First-principles data

[GGA-PBEsol] Zr2Te (#12), neutral zirconium antisite on the tellurium site (site 2 of 2), in the zirconium-rich limit, using a cell of 36 atoms: formation energy = 1.45 eV
[GGA-PBEsol] Sc3PtGa5 (#189), neutral scandium monovacancy, vs. pure elements, 27 atoms/cell: formation energy = 3.40 eV
[HSE06 hybrid DFT] cubic perovskite SrFeO3, neutral oxygen monovacancy, vs. pure elements, 35 atoms/cell (remark: doubtful: it includes the strain energy of another functional's geometry): formation energy = -0.24 eV
[PET-OMat-S (machine-learned potential)] Fe15Pd (#221), neutral iron monovacancy (site 1 of 4), in the iron-rich limit, using a cell of 32 atoms: formation energy = 1.84 eV
[r2SCAN meta-GGA] MgPb3S4 (#166), neutral sulfur monovacancy (next to 6 Pb), vs. pure elements, 32 atoms/cell: formation energy = 2.35 eV
[GGA-PBEsol] Mg3RhAl3Si2 (#157), neutral boron at an interstitial site, vs. pure elements, 54 atoms/cell: formation energy = 0.82 eV
[GGA-PBEsol] Mn2GeI6, neutral manganese monovacancy in a sheet, vs. pure elements, 36 atoms/cell (remark: not the ground state): formation energy = 1.34 eV
[MACE-MPA-0 (machine-learned potential)] Ba2TiSnO6 (#225), neutral copper at an interstitial site, vs. pure elements, 30 atoms/cell: formation energy = 4.37 eV
[GGA-PBEsol] YRuZn4 (F-43m), neutral Y vacancy, 24-atom cell, from the pure elements: formation energy = 4.50 eV
[r2SCAN meta-GGA] LaAlTa2O8 (#8), neutral aluminum monovacancy, vs. pure elements, 48 atoms/cell: formation energy = 9.87 eV
[PET-OMat-S (machine-learned potential)] TiPdGe (P-6m2), neutral Ge vacancy, 36-atom cell, from the pure elements: formation energy = 2.33 eV
[r2SCAN meta-GGA] Ta2VC2Si (#107), neutral silicon monovacancy, vs. pure elements, 30 atoms/cell: formation energy = 1.24 eV
[mBEEF] In2AlAs3 (P-3m1), neutral O interstitial, 24-atom cell, from the pure elements (remark: doubtful: it includes the strain energy of another functional's geometry): formation energy = -2.24 eV
[r²SCAN+rVV10+SOC] CaPb4S5 (#87), neutral hydrogen at an interstitial site, vs. pure elements, 40 atoms/cell (remark: doubtful: it includes the strain energy of another functional's geometry): formation energy = 1.03 eV
[mBEEF] ScAsSe (#139), neutral arsenic monovacancy, vs. pure elements, 30 atoms/cell (remark: doubtful: it includes the strain energy of another functional's geometry): formation energy = 0.71 eV
[DFT-LDA] Rb4PbBr6 (R-3c), neutral Br vacancy, 44-atom cell, from the pure elements (remark: doubtful: it includes the strain energy of another functional's geometry): formation energy = 3.70 eV
[AM05] Sc2Co2Si (#12), neutral cobalt monovacancy, vs. pure elements, 35 atoms/cell (remark: doubtful: it includes the strain energy of another functional's geometry): formation energy = 1.70 eV
[PET-OMat-S (machine-learned potential)] HgZnSTe (P3m1), neutral Te vacancy (site 3 of 3), 36-atom cell, from the pure elements: formation energy = 0.66 eV
[DFT-LDA] Rb2LiAlH6 (#164), neutral oxygen at an interstitial site, vs. pure elements, 60 atoms/cell (remark: doubtful: it includes the strain energy of another functional's geometry): formation energy = -4.17 eV
[AM05] CuZn2P2O8 (#2), neutral oxygen monovacancy (site 3 of 4), vs. pure elements, 26 atoms/cell (remark: doubtful: it includes the strain energy of another functional's geometry): formation energy = 4.05 eV
[r2SCAN meta-GGA] LaCu2Ga3 (#191), neutral copper monovacancy, vs. pure elements, 36 atoms/cell: formation energy = 0.31 eV
[r²SCAN+D3(BJ)-ATM] MgY4Ag5 (#123), neutral silver monovacancy (site 3 of 3), vs. pure elements, 40 atoms/cell: formation energy = 1.42 eV
[mBEEF] Sr2Ag2ZrS5 (C2/m), neutral Zr-on-Sr antisite, 30-atom cell, from the pure elements: formation energy = 2.86 eV
[GGA-PBEsol] GeTe, neutral Ge-on-Te antisite in a sheet, 36-atom cell, Ge-rich: formation energy = 1.18 eV
[r²SCAN+rVV10] Co4B6O13 (#217), neutral copper at an interstitial site, vs. pure elements, 46 atoms/cell (remark: not the ground state): formation energy = 2.42 eV
[GGA-PBEsol] MgSc2Hf (#123), neutral scandium monovacancy, vs. pure elements, 48 atoms/cell: formation energy = 1.98 eV
[HSE06 hybrid DFT] CuZnF5 (#15), neutral zinc monovacancy, vs. pure elements, 28 atoms/cell (remark: not the ground state; doubtful: it includes the strain energy of another functional's geometry): formation energy = 10.47 eV
[GGA-PBEsol] YScIn2N4 (P2/m), neutral Y-on-Sc antisite, 32-atom cell, from the pure elements: formation energy = 0.17 eV
[AM05] InAl7P3As5 (#8), neutral arsenic monovacancy (site 3 of 5), vs. pure elements, 48 atoms/cell (remark: doubtful: it includes the strain energy of another functional's geometry): formation energy = 4.06 eV
[GGA-PBEsol] PtGeTe (#198), neutral germanium self-interstitial, vs. pure elements, 24 atoms/cell: formation energy = 3.33 eV
[MS1] Au4CuInSn6 (#146), neutral gold monovacancy (site 4 of 4), vs. pure elements, 24 atoms/cell (remark: doubtful: it includes the strain energy of another functional's geometry): formation energy = 0.97 eV
[DFT-LDA] Ti4NbMo3C4 (R3m), neutral Ti-on-Mo antisite, 24-atom cell, from the pure elements (remark: doubtful: it includes the strain energy of another functional's geometry): formation energy = -0.97 eV